First-principles data

| Crystal | Space group | Case | Method | Remark | Result |
|---|---|---|---|---|---|
| S4 Se2 Sn2 Zr1 | P3m1 | substitutional Nb impurity at the Zr site, 1 in 4 | PBE+D3(BJ) | doubtful: the moment doesn't fit the electron count, so bands are partly filled on this k-mesh | net magnetic moment of the simulation cell (spin only) 0.789 Bohr magnetons; largest local spin magnetic moment μ<sub>spin</sub> 0.371 Bohr magnetons |
| Li1 Na1 Nb2 O6 | R3 | neutral Na on the Nb site (site 2 of 2), 40-atom cell | PBEsol | - | net magnetic moment of the simulation cell (spin only) 3.999 Bohr magnetons; largest local spin magnetic moment μ<sub>spin</sub> 0.603 Bohr magnetons |
| La2 Lu1 O6 Y1 | Pm | substitutional N impurity at the O site (next to 2 La, 2 Lu and 1 Y), 1 in 24 | PBEsol | - | net magnetic moment of the simulation cell (spin only) 1 Bohr magnetons; largest local spin magnetic moment μ<sub>spin</sub> 0.806 Bohr magnetons |
| ordered Sn<sub>1.5</sub>Si<sub>1.5</sub>N<sub>4</sub> | P-6 | neutral N monovacancy (next to 1 Si), 28-atom cell | mBJ | doubtful: the moment doesn't fit the electron count, so bands are partly filled on this k-mesh | net magnetic moment of the simulation cell (spin only) 0.831 Bohr magnetons; largest local spin magnetic moment μ<sub>spin</sub> 0.170 Bohr magnetons |
| Cu2 Ni1 | Fm-3m | substitutional Mn impurity at the Ni site, 1 in 8 | LDA | doubtful: the moment doesn't fit the electron count, so bands are partly filled on this k-mesh | net magnetic moment of the simulation cell (spin only) 3.832 Bohr magnetons; largest local spin magnetic moment μ<sub>spin</sub> 3.233 Bohr magnetons |
| ordered Mg<sub>0.5</sub>Cd<sub>0.5</sub>Te | R3m | substitutional Ga impurity at the Mg site, under +0.75% of biaxial strain in the (0001) plane ({111} on the underlying cubic axes), 1 in 7 | PBEsol | doubtful | net magnetic moment of the simulation cell (spin only) 0.249 Bohr magnetons; largest local spin magnetic moment μ<sub>spin</sub> 0.055 Bohr magnetons |
| Rb2S | Pnma | neutral Rb vacancy (3-fold site), 24-atom cell | PBEsol | - | net magnetic moment of the simulation cell (spin only) 0.931 Bohr magnetons; largest local spin magnetic moment μ<sub>spin</sub> 0.077 Bohr magnetons |
| WZ aluminum arsenide | - | substitutional Sn impurity at the Al site, 1 in 24 | PBE | doubtful | net magnetic moment of the simulation cell (spin only) 0.000 Bohr magnetons; largest local spin magnetic moment μ<sub>spin</sub> 0.000 Bohr magnetons |
| SiGe5N8 | Pm | neutral N vacancy (site 7 of 8), 28-atom cell | PBE | doubtful | net magnetic moment of the simulation cell (spin only) 0.498 Bohr magnetons; largest local spin magnetic moment μ<sub>spin</sub> 0.190 Bohr magnetons |
| Al2 Ga1 In1 N4 | Cm | substitutional Mg impurity at the Al site (site 2 of 4), 1 in 8 | HSE06 | doubtful | net magnetic moment of the simulation cell (spin only) 0.500 Bohr magnetons; largest local spin magnetic moment μ<sub>spin</sub> 0.117 Bohr magnetons |
| rock-salt BaS | Fm-3m | neutral Ba interstitial, 32-atom cell | PBEsol | doubtful: a missing or small moment may come from starting with too little spin, or none | net magnetic moment of the simulation cell (spin only) 0.000 Bohr magnetons; largest local spin magnetic moment μ<sub>spin</sub> 0.000 Bohr magnetons |
| ordered Al<sub>0.5</sub>Ga<sub>0.5</sub>N | P3m1 | substitutional Pb impurity at the Ga site, 1 in 9 | r2SCAN | - | net magnetic moment of the simulation cell (spin only) 0.999 Bohr magnetons; largest local spin magnetic moment μ<sub>spin</sub> 0.205 Bohr magnetons |
| SiCO4 | C2221 | N substituting for O (site 1 of 2), 6.25% N | PBE | - | net magnetic moment of the simulation cell (spin only) 1 Bohr magnetons; largest local spin magnetic moment μ<sub>spin</sub> 0.553 Bohr magnetons |
| fcc ruthenium | - | substitutional Co impurity, 1 in 27 | PBE | doubtful | net magnetic moment of the simulation cell (spin only) 0.599 Bohr magnetons; largest local spin magnetic moment μ<sub>spin</sub> 0.883 Bohr magnetons |
| α-cesium bifluoride | - | neutral H monovacancy, 32-atom cell | PBE | - | net magnetic moment of the simulation cell (spin only) 1 Bohr magnetons; largest local spin magnetic moment μ<sub>spin</sub> 0.374 Bohr magnetons |
| K3 Nb1 O9 Ta2 | P4/mmm | neutral F at an interstitial site, 30-atom cell | optB88-vdW | - | net magnetic moment of the simulation cell (spin only) 1 Bohr magnetons; largest local spin magnetic moment μ<sub>spin</sub> 0.466 Bohr magnetons |
| cristobalite-type BPO4 | I-4 | Zn substituting for B, 12.5% Zn | PBEsol | - | net magnetic moment of the simulation cell (spin only) 1 Bohr magnetons; largest local spin magnetic moment μ<sub>spin</sub> 0.128 Bohr magnetons |
| ordered GaTe<sub>0.5</sub>Se<sub>0.5</sub> | P-6m2 | neutral Ga on the Se site, 32-atom cell | LDA | doubtful: the moment doesn't fit the electron count, so bands are partly filled on this k-mesh | net magnetic moment of the simulation cell (spin only) 0.556 Bohr magnetons; largest local spin magnetic moment μ<sub>spin</sub> 0.180 Bohr magnetons |
| ordered In<sub>0.5</sub>Al<sub>0.5</sub>N | P3m1 | substitutional C impurity at the N site (next to 1 Al and 3 In), 12.5% C | PBEsol | doubtful | net magnetic moment of the simulation cell (spin only) 0.257 Bohr magnetons; largest local spin magnetic moment μ<sub>spin</sub> 0.084 Bohr magnetons |
| BaTiO3 | Pm | neutral Ti vacancy, 30-atom cell | r2SCAN | doubtful | net magnetic moment of the simulation cell (spin only) 4.001 Bohr magnetons |
| ZnSnN<sub>2</sub> (zinc tin nitride) | R3m | neutral Zn monovacancy, 28-atom cell | PBE | doubtful | net magnetic moment of the simulation cell (spin only) 1.926 Bohr magnetons |
| SnGe3Si2N8 | Pm | neutral N vacancy (site 1 of 8), 28-atom cell | LAK | - | net magnetic moment of the simulation cell (spin only) 1 Bohr magnetons; largest local spin magnetic moment μ<sub>spin</sub> 0.205 Bohr magnetons |
| Al2PAs | Cm | neutral As vacancy (site 3 of 3), 48-atom cell | LDA | doubtful | net magnetic moment of the simulation cell (spin only) 0.000 Bohr magnetons; largest local spin magnetic moment μ<sub>spin</sub> 0.000 Bohr magnetons |
| Ti3VO8 | Pm | neutral O vacancy (site 6 of 8), 24-atom cell | LDA+U | - | net magnetic moment of the simulation cell (spin only) 4 Bohr magnetons; largest local spin magnetic moment μ<sub>spin</sub> 1.069 Bohr magnetons |